## ordered Sc0.125Al0.875N (Cm, #8), interstitial Mo, an ordered alloy
DFT-r2SCAN results
remark: the spin is unsure; a lower state may be missing
number of unpaired spins in charge state -3: 3
on-site magnetic moment of Mo in the -1 charge state, integrated over the PAW sphere: 0.67 Bohr magnetons

## ordered Mg0.125Zn0.875Se (F-43m, #216), interstitial Si, an ordered alloy
DFT-r2SCAN results
remark: the spin is unsure; a lower state may be missing; the guest may have taken a host atom's site
number of unpaired spins in charge state +4: 0.0

## ordered Mg0.75Cd0.25Te (P-43m, #215), Zr-for-Mg substitution, an ordered alloy
r2SCAN+rVV10 results
remark: the spin is unsure
number of unpaired spins in charge state +2: 0.0
number of unpaired spins in charge state +1: 1
number of unpaired spins in charge state 0: 2
on-site magnetic moment of Zr in the +1 charge state, integrated over the PAW sphere: 0.66 Bohr magnetons
on-site magnetic moment of Zr in the 0 charge state, integrated over the PAW sphere: 1.20 Bohr magnetons

## ordered AlSb0.5As0.5 (P-4m2, #115), Na-for-Al substitution, an ordered alloy
r2SCAN+rVV10 results
number of unpaired spins in charge state -1: 1
number of unpaired spins in charge state -2: 0.0

## α-tellurium(IV) oxide, Pt-for-Te substitution
DFT-r2SCAN results
remark: a lower state may be missing; the spin is unsure
number of unpaired spins in charge state +3: 1

## ordered Ga0.25Al0.75P (P-43m, #215), C-for-Al substitution, an ordered alloy
DFT-r2SCAN results
number of unpaired spins in charge state +1: 0.0
number of unpaired spins in charge state 0: 1
number of unpaired spins in charge state -1: 0.0
on-site magnetic moment of C in the 0 charge state, integrated over the PAW sphere: 0.30 Bohr magnetons

## ordered Ga0.75Al0.25P (P-43m, #215), interstitial Cr, an ordered alloy
DFT-r2SCAN results
remark: a lower state may be missing
number of unpaired spins in charge state +2: 4
number of unpaired spins in charge state +1: 5
number of unpaired spins in charge state 0: 4
on-site magnetic moment of Cr in the +2 charge state, integrated over the PAW sphere: 3.09 Bohr magnetons
on-site magnetic moment of Cr in the +1 charge state, integrated over the PAW sphere: 3.43 Bohr magnetons
on-site magnetic moment of Cr in the 0 charge state, integrated over the PAW sphere: 3.25 Bohr magnetons

## rhombohedral Bi2Te3 (R-3m), Pd on Bi's site
r2SCAN+rVV10 results
remark: the spin is unsure
number of unpaired spins in charge state +1: 0.0
number of unpaired spins in charge state 0: 1
number of unpaired spins in charge state -3: 0.0
on-site magnetic moment of Pd in the 0 charge state, integrated over the PAW sphere: 0.29 Bohr magnetons

## ceria (CeO2) (Fm-3m), Au on Ce's site
DFT-r2SCAN results
remark: the spin is unsure; a lower state may be missing
number of unpaired spins in charge state -2: 1
number of unpaired spins in charge state -3: 0.0
on-site magnetic moment of Au in the -2 charge state, integrated over the PAW sphere: 0.12 Bohr magnetons

## B-Ta2O5 (C2/c), Br on O's site, on the 4e site with 2 Ta neighbours at a mean 1.91 Å
DFT-r2SCAN results
number of unpaired spins in charge state +7: 0.0

## ordered Hf0.5Zr0.5O2 (Cmmm, #65), La-for-Zr substitution
DFT-r2SCAN results
number of unpaired spins in charge state +1: 0.0